Task: estimate the DFT (r2SCAN) result for an O atom (neighbours Ga at 1.93 Å (which has 6 O), Ga at 1.99 Å (5 O), Ga at 2.16 Å (5 O), Ga at 2.20 Å (3 O); 2.96 Å from the defect) at an O vacancy holding one H (charge -1; as H on metal; the missing O was bonded to 1 In and 3 Ga; nearest metals Ga at 1.5 Å, Ga at 2.1 Å, Ga at 2.1 Å, In at 2.3 Å and In at 3.5 Å) in amorphous In-Ga oxide (In:Ga = 1:5) (remark: not checked against measurements; a learned potential made the glass; metals trap two of the electrons, and in HSE06 such forms are almost never as stable as charge +1; without the cell's charged background, about 0.2 eV higher per unit of positive charge; with the core hole its sign may differ).
Answer: O 1s BE shift (initial state only) vs. mean O BE of the defect-free film 0.23 eV and initial-state O 1s core-level shift (CLS) from the same atom's binding energy in the pristine structure -0.43 eV

Q: What does LAK on r2SCAN geometries give for a Ga atom (bonded to 5 O at 1.83 to 2.31 Å) in amorphous phase of InGaZnO₄ (3 K/ps quench) (pristine, quenched model 1) (remark: such values missed their lab check; a learned potential made the glass)?
A: The NQCC C_Q for Ga-71 is 16.3 MHz.

Q: What does PBEsol (partly with r2SCAN force constants) + T-matrix and Boltzmann transport give for a substitutional As impurity at the Zn site (As_Zn) in ZnO (zinc(II) oxide) (defects of charge +3 at 1 × 10²⁰ cm⁻³, no scattering by free electrons or holes) (remark: the same calculation in r2SCAN missed its lab check on dopants that give free carriers; the defect's scattering is probably a little low)?
A: The 300 K lattice thermal conductivity k_⊥c is 25.2 W m⁻¹ K⁻¹ and the lattice thermal conductivity along the c axis at room temperature is 26.8 W m⁻¹ K⁻¹.

Task: estimate the optB88-vdW//r2SCAN+rVV10 result for the reaction [C7H5O]* + Ru(tmm)(CO)3 → [C7H5O]Ru(tmm)(CO)2* + CO (Ru(tmm)(CO)3 = tricarbonyl(trimethylenemethane)ruthenium) at a full inhibitor layer of benzaldehyde (bound by benzaldehyde → C7H5O* + ½ H2; 2.5 per nm²) on bare ruthenium(0001) (cell footprint 1.57 nm²) (remark: not checked against measurements; an unconfirmed saddle).
Answer: saddle-point energy relative to the isolated reactants 0.84 eV and E_a from the adsorbed state 1.70 eV

Q: What does HSE06-D3(BJ)//r2SCAN+rVV10 with a ωB97M-V cluster correction give for the etch step (*O)2SiF(OH) + HCl(g) → (*O)2SiClF + H2O(g) (HCl replacing OH) on SiO₂(0001) (α-quartz, 9.7 geminal SiOH/nm²) (computational cell spanning 1.44 nm² in the surface plane) (remark: not checked against measurements)?
A: The E_ads of the reactant (negative if bound) is -0.25 eV, the reaction energy from separated reactants to separated products is 0.63 eV, the energy of the adsorbed products relative to the separated reactants is 0.16 eV and the desorption energy of the gas-phase product is 0.47 eV.

Task: estimate the rev-vdW-DF2 result for the band of the Si-H stretch of SiH bonded to three Si (the lower in wavenumber of 2 such; one mode per cell) at the reacting site after the step Si-H* + SiMe3(NMe2) → Si-SiMe3* + HNMe2 on H/Si(111) at 1 ML coverage (one H atop each surface Si) (cell covering 1.2 square nanometres) (remark: the product may have lower forms).
Answer: avg. bond length (stretching bonds) 1.511 Å

Q: What does r2SCAN+rVV10 give for the wurtzite polymorph of Al₀.₇₅Sc₀.₂₅N with As substituting for 8.33 of every 100 anions (0 GPa, Al₃₆Sc₁₂N₄₄As₄ quasirandom supercell, single configuration, one polar domain) (remark: not checked against measurements)?
A: The piezoelectric stress coefficient e33 is 2.21 C/m2, the piezoelectric stress coefficient e31 is -0.59 C/m2, the piezoelectric stress coefficient e15 is -0.21 C/m2 and the substrate-clamped piezoelectric coefficient (e31,f) is -1.57 C/m2.

Task: estimate the hybrid DFT (HSE06) result for the C-P pair (C_N–P_Si) in β-silicon nitride in P6₃/m (charge -1, spin 1/2, on the N site with 3 Si at a mean 1.74 Å, about Cs symmetry, nucleus: N with 2 Si at 1.68 to 1.71 Å and 1 P at 1.82 Å, 1.82 Å from the atom with the most spin, mean of 2 alike) (remark: this charge is never the stable one).
Answer: ¹⁴N principal hyperfine coupling constant (smallest in magnitude) 91.4 MHz, ¹⁴N HFC principal value A_ii (second largest in magnitude) 92.1 MHz, A(¹⁴N) principal value (largest in magnitude) 110 MHz and core-polarization correction to the ¹⁴N Fermi-contact hyperfine coupling -4.06 MHz